{"formula": "Ti5Al2C3(0001)/ruthenium dioxide (101)", "xc": "r2SCAN+rVV10", "ideal work of separation [J/m²]": 5.50, "shortest distance across the interface [Å]": 1.91, "work function difference (Ti5Al2C3 minus RuO2) [eV]": -0.526}
{"formula": "Fd-3m PrMg2(100) on I-42m Cu2ZnSiTe4(001)", "xc": "r2SCAN+rVV10", "remark": "this method failed a lab check: work of separation", "ideal work of separation [J/m²]": 2.13}
{"formula": "β-W(100)/Ca2ZnN2(001)", "xc": "r2SCAN+rVV10", "remark": "this method failed a lab check: work of separation", "ideal work of separation [J/m²]": 2.98}
{"formula": "discandium carbide (0001)/bcc tungsten(111)", "xc": "r2SCAN+rVV10", "ideal work of separation [J/m²]": 3.02, "shortest distance across the interface [Å]": 2.04, "work function difference (Sc2C minus W) [eV]": -0.116}
{"formula": "KErTe2(10-14)/copper gallium sulfide (101)", "xc": "r2SCAN+rVV10", "ideal work of separation [J/m²]": 0.638, "shortest distance across the interface [Å]": 2.50, "interfacial dipole shift [eV]": -0.921}
{"formula": "R-3c AlF3(10-14) on Fddd Sc2Te3(001)", "xc": "r2SCAN+rVV10", "ideal work of separation [J/m²]": 0.831, "shortest distance across the interface [Å]": 2.13, "interfacial dipole shift [eV]": 1.25}
{"formula": "Nb2Se3(10-1)/rhombohedral alumina(01-12)", "xc": "r2SCAN+rVV10", "remark": "this method failed a lab check: work of separation", "ideal work of separation [J/m²]": 0.462}
{"formula": "aluminum arsenide (110)/barium magnesium tungstate (110)", "xc": "r2SCAN+rVV10", "ideal work of separation [J/m²]": 0.967, "shortest distance across the interface [Å]": 1.80, "interfacial dipole shift [eV]": 1.60}
{"formula": "niobium(110)/rhodium(111), lattice match 3", "xc": "r2SCAN+rVV10", "ideal work of separation [J/m²]": 5.64, "shortest distance across the interface [Å]": 2.43, "work function difference (Nb minus Rh) [eV]": -0.481}
{"formula": "Ga2AsP(100) [zincblende (110)]/Ba2PCl(10-14)", "xc": "r2SCAN+rVV10", "ideal work of separation [J/m²]": 0.821, "shortest distance across the interface [Å]": 2.18, "interfacial dipole shift [eV]": 2.03}
{"formula": "copper gallium oxide (01-12)/InGaAs2(001) [zincblende (100)]", "xc": "r2SCAN+rVV10", "ideal work of separation [J/m²]": 0.801, "shortest distance across the interface [Å]": 1.97, "interfacial dipole shift [eV]": -0.270}
{"formula": "manganese phosphorus trisulfide (001)/potassium chloride (100)", "xc": "r2SCAN+rVV10", "ideal work of separation [J/m²]": 0.208, "shortest distance across the interface [Å]": 3.59, "interfacial dipole shift [eV]": 0.0990}